Simulation summary

| crystal | symmetry | system | functional | remark | result | experiment |
|---|---|---|---|---|---|---|
| NaAsSe2 | R-3m | - | DFT-PBE | - | formation energy per atom -0.5 eV per atom | - |
| In2BAlN4 | I-4 | - | DFT-r2SCAN | - | formation energy per atom -0.6 eV per atom | - |
| rock-salt HfN | - | - | rev-vdW-DF2 | - | DOS near E_F (about ±0.2 eV) 0.308 states/eV per atom; average band velocity magnitude at E_F 10.76 10⁵ m/s; G_Hill 161.7 GPa; Young's modulus E in the Hill approximation 407.4 GPa; elastic stiffness c11 627.7 GPa; elastic stiffness c12 110.2 GPa | shear modulus 141 GPa (isotropic average), Young's modulus 420 GPa (ceramic, 298 K, 5% porosity), C11 679 GPa (rock salt), C12 119 GPa (rock salt) |
| InGa3TeSe3 | P3m1 | -0.8% biaxial strain in the (0001) plane | PBEsol+D3(BJ) | - | calculated lowest direct band-gap energy E_dir 0.479 eV | - |
| TiPbCSn | Pmm2 | in the unit cell of TiMoCSn | DFT-PBEsol | - | DOS near E_F (about ±0.2 eV) 0.765 states/eV per atom; spin polarisation near the Fermi level -14.80 %; largest atomic spin magnetic moment 0.706 Bohr magnetons | - |
| KScHf2O6 | Pmm2 | - | DFT-PBE | doubtful | direction-averaged hole mass m_h (harmonic mean) 1.877 m_0 | - |
| LiOH | P4/nmm | +1% (001) biaxial strain | HSE06@PBE | - | calculated lowest direct band-gap energy E_dir 6.104 eV | - |
| Ta3VO10 | Pm | +3.6% biaxial strain in the (001) plane, other dimensions held | PET-OMat-S (machine-learned potential) | - | strain energy per atom 34.57 meV atom⁻¹; average in-plane stress (σ_xx + σ_yy)/2 (tensile > 0) 9.512 GPa | - |
| MnK2PI | Ima2 | (100) biaxial strain, ε_∥ = +3%, ε_⊥ = 0 | DFT-PBE | not the ground state | avg. NN distance r_NN 2.983 Å; minimum first-shell distance around P 2.374 Å; d_max from P to its first coordination shell 2.374 Å | - |
| MoW | R-3m | at a pressure of 9 GPa | r2SCAN+SOC | doubtful: the k-mesh, or the interpolation on it, may be too coarse | DOS near E_F (about ±0.2 eV) 0.693 states/eV per atom; average band velocity magnitude at E_F 6.822 10⁵ m/s | - |
| wurtzite GeC | P63mc | initial structure: wurtzite | PET-MAD-S 1.6+D3(BJ) (machine-learned potential) | - | B_0 182 GPa | - |
| IrRu2HfO8 | C2/m | - | DFT-PBE | - | mean atomic volume 11 Å³/atom | - |